Simulation summary

We ran NEVPT2 on Cs₆LaScAs₄O₁₆ (P2/m) and found that its energy of Cr³⁺'s ⁴T2 band is 1.46 eV and its energy of Cr³⁺'s ⁴T1(F) band is 2.35 eV.
When orthorhombic indium molybdate is calculated with NEVPT2, the energy of Cr³⁺'s ⁴T2 band is 1.89 eV and the energy of Cr³⁺'s ⁴T1(F) band is 2.88 eV.
We ran NEVPT2 on glaserite-type V₂ScK₃O₈ and found that its energy of Cr³⁺'s ⁴T2 band is 1.78 eV and its energy of Cr³⁺'s ⁴T1(F) band is 2.74 eV.
We ran NEVPT2 on trirutile-type Al₂TeO₆ and found that its energy of Cr³⁺'s ⁴T2 band is 2.28 eV and its energy of Cr³⁺'s ⁴T1(F) band is 3.32 eV.
When calcite-type indium borate is calculated with NEVPT2, the energy of Cr³⁺'s ⁴T2 band is 1.86 eV and the energy of Cr³⁺'s ⁴T1(F) band is 2.84 eV.
We ran NEVPT2 on Ba2ScGaO5 (Imma) (ion: Cr3+, site: Sc) and found that its energy of Cr³⁺'s ⁴T2 band is 1.86 eV and its energy of Cr³⁺'s ⁴T1(F) band is 2.92 eV.
When lithium scandate (LiScO₂) (I4₁/amd) is calculated with NEVPT2, the energy of Cr³⁺'s ⁴T2 band is 1.99 eV and the energy of Cr³⁺'s ⁴T1(F) band is 3.02 eV.